First-principles data

Zr replacing Ta (Zr_Ta) in cubic TlTaF6 (space group Fm-3m, No. 225) (1 out of 4) was studied in GGA-PBEsol, where its calculated widest gap near the Fermi level equals 3.931 eV and its calculated gap between filled and empty levels equals 0.000 eV. a hexagonal Nb2Cu3Al(10-10) slab (space group P63/mmc, No. 194) (d_slab = 12.8 Å) was studied in r²SCAN, where its work function equals 3.98 eV. The (10-10) surface of Mn5Co (space group P-62m) (11.1 Å film) was studied in GGA-PBEsol (remark: doubtful), where its work function equals 3.88 eV. Pb substituting for Au in RbKAuSb (space group Amm2) (1 in 8) was studied in HSE, where its calculated widest gap near the Fermi level equals 0.684 eV, its calculated gap between filled and empty levels equals 0.684 eV, its net spin moment of the cell equals 1 μB and its largest spin moment on one atom equals 0.256 μB. Within r²SCAN, Pt substituting for Ir in Hf2IrAl3 (space group P63/mmc) (1 in 6) is found to have a substitution energy of -0.20 eV. Within GGA-PBEsol, BaCoF6 (space group R-3m) (remark: doubtful) is found to have a volume of 13.3 Å³/atom. a monoclinic Sr2AuN(010) slab (space group P21/m, No. 11) (d_slab = 7.8 Å) was studied in PET-OMat-S (machine-learned potential), where its surface energy equals 0.40 J/m2. Within MACE-MPA-0 (machine-learned potential), Al replacing Si (Al_Si) in tetragonal Co2HfSi2 (space group I4/mmm, No. 139) (1 out of 10) is found to have a substitution energy of 1.07 eV. Within rVV10, orthorhombic CrCl2I (space group Cmcm, No. 63) (remark: not the ground state) is found to have a highest zone-centre vibration of the computed cell of 362.3 cm⁻¹ and a largest spin moment on one atom of 2.803 μB. Within r²SCAN, W substituting for Mo (site 1 of 2) in Mg3MoO6 (space group R-3) (1 in 4) is found to have a lattice constant a of 8.607 Å, a lattice constant c of 10.14 Å, a mean distance from the doped site to its 6 nearest neighbours of 1.912 Å and a change in volume per atom of 0.191 %. Within SCAN+rVV10, UPtGa (space group P-62m) is found to have a density of states within about 0.4 eV of the Fermi level of 1.692 states/eV per atom, a spin polarisation near the Fermi level of 73.57 % and a largest spin moment on one atom of 2.069 μB. Within PBEsol+DMFT, a neutral Cr vacancy (V_Cr) (site 3 of 3) in monoclinic CsCr5S8 (space group C2/m, No. 12) (supercell of 28 atoms) (remark: not the ground state) is found to have a largest lasting moment of a d shell in the paramagnet of 3.054 μB and a largest instantaneous moment of a d shell of 3.289 μB. A neutral Co antisite on the Hf site (Co_Hf) in tetragonal HfRh2Co (space group P4/mmm, No. 123) (supercell of 32 atoms) was studied in GGA-PBEsol (remark: doubtful: it relaxed to a cell whose proportions differ from the given one's by over 8%), where its density of states within about 0.4 eV of the Fermi level equals 1.188 states/eV per atom, its spin polarisation near the Fermi level equals -5.18 %, its net spin moment of the cell equals 5.942 μB and its largest spin moment on one atom equals 1.868 μB. Within SevenNet-l3i5 (machine-learned potential), tetragonal U4N4ICl3 (space group I4mm, No. 107) is found to have a volume of 22.1 Å³/atom. Within HSE06+D3(BJ), orthorhombic Ca4H2F2Br3Cl (space group Fmm2, No. 42) (remark: doubtful) is found to have a hole mass (harmonic mean over directions) of 1.377 m_e. Within r²SCAN, a neutral Cu antisite on the Au site (Cu_Au) in tetragonal Pd5Au2Cu (space group I4/mmm, No. 139) (supercell of 32 atoms) is found to have a mean outward shift of the defect site's first shell of neighbours of -0.048 Å and a largest shift of a host atom of 0.052 Å. Within rev-vdW-DF2, triclinic Sr2Pb4O4BrCl3 (space group P1, No. 1) is found to have a calculated band gap of 2.39 eV. Within r²SCAN, monoclinic InGaAlN2P (space group C2, No. 5) is found to have a density of 4.930 g/cm³, a mean distance to the nearest neighbour of 2.068 Å, a lattice constant a of 5.006 Å, a lattice constant b of 14.62 Å, a lattice constant c of 4.980 Å and a β of the conventional cell of 91.15 °. a monoclinic SbVO4(001) slab (space group P21/c, No. 14) (d_slab = 5.2 Å) was studied in HSE (remark: not the ground state), where its calculated smallest direct gap equals 2.602 eV and its largest spin moment on one atom equals 0.000 μB. Within HSE12s, rhombohedral Ga3Al2P3Sb2 (space group R3m, No. 160) is found to have a density of states within about 0.4 eV of the Fermi level of 0.014 states/eV per atom. a tetragonal MnFe2Ni(110) slab (space group P4mm, No. 99) (d_slab = 5.2 Å) was studied in r²SCAN, where its work function equals 4.46 eV. Within PET-MAD-S 1.6 (machine-learned potential), Zn replacing In (Zn_In) (site 1 of 2) in triclinic Cu2HgIn2S5 (space group P1, No. 1) (1 out of 8) is found to have a substitution energy of -0.14 eV. a monoclinic RhPt2Ge4(010) slab (space group C2/m, No. 12) (d_slab = 8.4 Å) was studied in WC, where its density of states within about 0.2 eV of the Fermi level equals 0.450 states/eV per atom. Within r²SCAN, cubic SrCu3O4 (space group Pm-3n, No. 223) is found to have a density of states within about 0.4 eV of the Fermi level of 0.410 states/eV per atom.